Simulation summary

With DFT-r2SCAN, we obtain for orthorhombic AgBa₂Zn₂ (Amm2, #38) a states at the Fermi level of 0.61 per eV per atom.
With DFT-r2SCAN, we obtain for tetragonal Au₂MgZn (P4/mmm, #123) a states at Fermi level with spin-orbit coupling of 0.24 per eV per atom.
With r²SCAN+U, we obtain for orthorhombic O₃VY (Imma, #74) an electron mass (along a) of 2.4 m_e, an electron mass (along b) of 5.8 m_e and an electron mass (along c) of 8.1 m_e.
Calculations on cubic Co₄PdZr (F4̄3m, #216) with DFT-r2SCAN yield a magnetic moment of 1.05 μB/atom.
Calculations on orthorhombic Ge₂LaNi (Cmmm, #65) with DFT-r2SCAN yield a volume of 19.4 Å³/atom.
Calculations on orthorhombic CaIn₆Sn₅ (Immm, #71) with DFT-r2SCAN yield a plasma frequency of 5.80 eV, a rms Fermi velocity of 8.57 ×10⁵ m/s, a resistivity times mean free path of 13.5 ×10⁻¹⁶ Ω m², a lowest plasma frequency of 5.34 eV, a highest plasma frequency of 6.14 eV and a resistivity times mean free path along best axis of 12.3 ×10⁻¹⁶ Ω m².
Calculations on orthorhombic CoFe₂Pd₃ (Cmmm, #65) with DFT-r2SCAN yield a bulk modulus of 179 GPa.
With DFT-r2SCAN, we obtain for orthorhombic AuCd₄La₂Rh (Amm2, #38) an interband ε2 (3 eV) of 12 and an interband ε2 (5 eV) of 5.6.
Calculations on monoclinic Pt₅Rh₂ (C2/m, #12) with DFT-r2SCAN yield a formation energy of -0.02 eV/atom.
With DFT-r2SCAN, we obtain for orthorhombic Eu₂O₅Ti (Pnma, #62) a hole mass (along b) of 3.7 m_e, a hole mass (along a) of 8.5 m_e and a hole mass (along c) of 8.9 m_e.
Calculations on the 119Sn Mössbauer spectrum of BaRh2Sn2 (P4/nmm) with DFT-r2SCAN yield a mean isomer shift against CaSnO3 or SnO2 of 1.84 mm/s.
Calculations on orthorhombic AgCs₂O₄Pd (Amm2, #38) with DFT-r2SCAN yield a nearest neighbours (Pd–O) of 1.98 Å, a nearest neighbours (Ag–O) of 1.99 Å and a nearest neighbours (Cs–O) of 2.97 Å.